At the r2SCAN with HSE06 band edges level, zinc substituting for magnesium in Rb4Mg3H10 (Cmce, No. 64) (site 4a at 0 0 0, in equilibrium with the phases into which the crystal would decompose) shows a formation energy with the Fermi level at midgap of 1.27 eV.

At the r2SCAN+rVV10 with HSE06 band edges level, the sodium vacancy in K6Na3GaSb4 (P6_3/mmc, No. 194) (remark: further charges may be stable) shows a transition level ε(-1/0) measured from the VBM of 0.47 eV and a transition level ε(-1/0) measured down from the CBM of 0.91 eV.

According to r²SCAN, a (0 0 1)-oriented surface of Ta3B4 (Immm, No. 71) (terminated by Ta over B) has a WF of 4.13 eV.

According to r²SCAN, the (110) surface of Ag7PS6 (P213) (ending in AgS2 over 2 Ag, from the bulk band edges) has an E_vac − E_VBM of 5.63 eV.

According to r2SCAN with HSE06 band edges, the calcium self-interstitial in CaY2S4 (Pnma, No. 62) (in the growth that favours it most) (remark: further charges may be stable) has a formation energy with the Fermi level at midgap of 1.26 eV.

According to r²SCAN, silicon diffusing interstitially in β-gallia (q = +4) (remark: In r2SCAN a form with the displaced host atom further from the guest, or the host further rearranged, lies up to 0.2 eV below the lowest compact form) has a migration energy along [0 0 1] of 1.32 eV, an upper-bound estimate of the (1 0 0) in-plane migration energy barrier of 2.55 eV and a 3D migration energy E_m (upper bound) of 2.88 eV.

According to r2SCAN with HSE06 band edges, the oxygen vacancy in CuMgVO4 (Cmcm, No. 63) (site 8g at 0.25 0.02 0.25) (remark: further charges may be stable) has an emission FWHM at 300 K for hole capture in charge state 0 of 0.47 eV.

According to r²SCAN, a (1 0 0)-oriented surface of CoPdP (P4/nmm, No. 129) (terminated by a half-occupied layer of CoPdP over CoPdP) has a γ_surf of 1.77 J/m².

At the HSE level, C migration by the vacancy mechanism in Al2O3 (θ-phase, on O's site, paired with a vacancy of O, charge -2) (remark: At the highest saddle the closed shell isn't the lowest electronic state; this method missed its lab check) shows a migration energy along the [0 1 0] direction of 4.11 eV.

At the r²SCAN level, a (1 0 0)-oriented surface of Sc3Rh5B2 (P4/mbm, No. 127) (terminated by B over Rh) shows a WF of 4.38 eV.

According to r²SCAN, the (010) surface of Na2Cu2Si4O11 (P-1) (ending in Na over O and Si) has an outward displacement of the outermost Na atoms relative to the slab centre of 0.01 Å.

According to r2SCAN+rVV10, the neutral tin vacancy in SrSn2O3 (Pcca, No. 54) (Sn-rich) has a formation enthalpy of 3.37 eV.

At the r²SCAN level, a (1 0 0)-oriented surface of zircon-type europium(III) arsenate (terminated by O over EuAsO2, from the bulk band edges) shows an E_vac − E_VBM of 7.69 eV.

At the r²SCAN level, boron diffusing interstitially in C54 titanium disilicide shows a migration energy along [1 1 0] of 1.71 eV and a 3D migration energy E_m (upper bound) of 2.00 eV.

At the r2SCAN with HSE06 band edges level, sulfur substituting for nitrogen in CaCN2 (calcium cyanamide) (R-3m, No. 166) shows a transition level ε(0/+1) measured from the VBM of 2.66 eV, a transition level ε(0/+1) measured down from the CBM of 2.16 eV, a transition level ε(-1/0) measured from the VBM of 2.86 eV and a transition level ε(-1/0) measured down from the CBM of 1.96 eV.

According to r²SCAN, the nitrogen vacancy next to beryllium substituting for aluminum in AlN (aluminum nitride) (remark: at or just beyond a band edge in HSE06) has a transition level ε(-2/-1) measured from the VBM of 5.13 eV.